With transition-state theory on rev-vdW-DF2//r²SCAN+rVV10, we obtain for the reaction OH* + H* → H2O(g) (recombinative desorption) at two neighbouring top atoms (Al-OH and Al-H) on H-terminated AlN(0001) apart from the reaction site (H coverage of 3/4 monolayer, surface supercell of 1.00 nm²) (remark: r2SCAN+rVV10 missed its lab check on barriers; a higher saddle may lie on the way; the products lie above the transition state) a log10 of the rate constant of crossing the barrier in s⁻¹ (1100 °C) of 5.3, a log10 of the rate constant of crossing the barrier in s⁻¹ (1350 °C) of 6.5 and a log10 of the rate constant of crossing the barrier in s⁻¹ (1600 °C) of 7.3.